Computed values

[DFT (PBEsol)] MnGaGe in P4/nmm, Re substituting for Ga, 1 in 8: energy of substitution = 0.91 eV
[DFT (r2SCAN)] Al2BiP in No. 122, O_P defect, substituted fraction x = 1/8: energy of substitution = -0.85 eV